Simulation summary

1. Fe10Si [#12]: MACE-MPA-0 (machine-learned potential) Voigt–Reuss–Hill shear modulus 91.41 GPa, modulus of elasticity (Hill average) 237.5 GPa, Hill-averaged Poisson ratio 0.299, polycrystalline P-wave velocity 6.485 km/s, transverse sound velocity v_t of the polycrystalline aggregate 3.473 km/s, θ_D^el 508.9 K
2. Mo3W4Ta4 [#12]: MACE-MPA-0 (machine-learned potential) Voigt–Reuss–Hill shear modulus 106.5 GPa, modulus of elasticity (Hill average) 286.5 GPa, Hill-averaged Poisson ratio 0.346, polycrystalline P-wave velocity 5.341 km/s, transverse sound velocity v_t of the polycrystalline aggregate 2.594 km/s, θ_D^el 339.7 K
3. InCuSeS [#9]: r²SCAN Voigt–Reuss–Hill shear modulus 25.39 GPa, modulus of elasticity (Hill average) 67.62 GPa, alloy formation enthalpy from the I-42d parent compounds CuInSe2 and CuInS2 1.993 meV/atom, Hill-averaged Poisson ratio 0.332, polycrystalline P-wave velocity 4.377 km/s, transverse sound velocity v_t of the polycrystalline aggregate 2.196 km/s
4. CaAsP2 [#2]: GGA-PBEsol Voigt–Reuss–Hill shear modulus 30.75 GPa, modulus of elasticity (Hill average) 77.71 GPa, Hill-averaged Poisson ratio 0.264, polycrystalline P-wave velocity 5.215 km/s, transverse sound velocity v_t of the polycrystalline aggregate 2.954 km/s, θ_D^el 355.3 K
5. Ga3SiCP3 [Pm]: GGA-PBEsol Voigt–Reuss–Hill shear modulus 66.93 GPa, modulus of elasticity (Hill average) 165.4 GPa, highest phonon frequency at q = 0 for the cell used in the calculation 596.7 1/cm, Hill-averaged Poisson ratio 0.236, Vickers hardness (empirical model) 10.11 GPa, polycrystalline P-wave velocity 6.829 km/s
6. GaSrNaF6 [#149]: GGA-PBEsol Voigt–Reuss–Hill shear modulus 25.21 GPa, modulus of elasticity (Hill average) 65.98 GPa, single-crystal elastic constant C11 91.79 GPa, single-crystal elastic constant C12 46.25 GPa
7. Y4SrSe5 [#166]: PET-OMAD-S (machine-learned potential) Voigt–Reuss–Hill shear modulus 30.49 GPa, modulus of elasticity (Hill average) 80.28 GPa, single-crystal elastic constant C11 112.5 GPa, single-crystal elastic constant C12 43.94 GPa, single-crystal elastic constant C13 61.17 GPa, single-crystal elastic constant C33 97.89 GPa
8. Cu2AlGaSe2Te2 [C2]: PET-OMat-S (machine-learned potential) Voigt–Reuss–Hill shear modulus 24.57 GPa, modulus of elasticity (Hill average) 63.91 GPa, highest phonon frequency at q = 0 for the cell used in the calculation 316.4 1/cm, alloy formation enthalpy from the I212121 parent compounds CuAlSeTe and CuGaSeTe 0.160 meV/atom, Hill-averaged Poisson ratio 0.301, polycrystalline P-wave velocity 4.054 km/s
9. Ta2Mo9 [P-1]: PET-MAD-S 1.6 (machine-learned potential) Voigt–Reuss–Hill shear modulus 97.26 GPa, modulus of elasticity (Hill average) 246.4 GPa, Hill-averaged Poisson ratio 0.267, polycrystalline P-wave velocity 5.162 km/s, transverse sound velocity v_t of the polycrystalline aggregate 2.911 km/s, θ_D^el 381.7 K
10. AlKS2 [#15]: SevenNet-l3i5 (machine-learned potential) Voigt–Reuss–Hill shear modulus 8.64 GPa, modulus of elasticity (Hill average) 21.96 GPa, Hill-averaged Poisson ratio 0.271, polycrystalline P-wave velocity 3.776 km/s, transverse sound velocity v_t of the polycrystalline aggregate 2.116 km/s, θ_D^el 230.9 K
11. Cu15Ni4Rh [#123]: MACE-MPA-0 (machine-learned potential) Voigt–Reuss–Hill shear modulus 54.89 GPa, modulus of elasticity (Hill average) 145.9 GPa, single-crystal elastic constant C11 176.3 GPa, single-crystal elastic constant C12 123.9 GPa, single-crystal elastic constant C13 126.2 GPa, single-crystal elastic constant C33 173.1 GPa
12. HfTlS2Cl [#11]: MACE-MPA-0 (machine-learned potential) Voigt–Reuss–Hill shear modulus 10.77 GPa, modulus of elasticity (Hill average) 28.48 GPa, Hill-averaged Poisson ratio 0.322, polycrystalline P-wave velocity 2.634 km/s, transverse sound velocity v_t of the polycrystalline aggregate 1.349 km/s, θ_D^el 149.8 K
13. Au2Ag7 [#12]: EAM (force field) Voigt–Reuss–Hill shear modulus 31.40 GPa, modulus of elasticity (Hill average) 86.14 GPa, highest phonon frequency at q = 0 for the cell used in the calculation 172.4 1/cm, Hill-averaged Poisson ratio 0.371, polycrystalline P-wave velocity 3.505 km/s, transverse sound velocity v_t of the polycrystalline aggregate 1.585 km/s
14. ZnPd2Fe [#123]: SevenNet-l3i5 (machine-learned potential) Voigt–Reuss–Hill shear modulus 31.56 GPa, modulus of elasticity (Hill average) 87.97 GPa, single-crystal elastic constant C11 182.0 GPa, single-crystal elastic constant C12 98.42 GPa, single-crystal elastic constant C13 125.1 GPa, single-crystal elastic constant C33 184.7 GPa
15. TlCs2Sb [#11]: GGA-PBEsol Voigt–Reuss–Hill shear modulus 5.07 GPa, modulus of elasticity (Hill average) 13.28 GPa, Hill-averaged Poisson ratio 0.310, polycrystalline P-wave velocity 1.884 km/s, transverse sound velocity v_t of the polycrystalline aggregate 0.990 km/s
16. HfWN2 [P-6]: PET-MAD-S 1.6 (machine-learned potential) Voigt–Reuss–Hill shear modulus 158.3 GPa, modulus of elasticity (Hill average) 400.4 GPa, single-crystal elastic constant C11 456.2 GPa, single-crystal elastic constant C12 207.5 GPa, single-crystal elastic constant C13 162.4 GPa, single-crystal elastic constant C33 577.0 GPa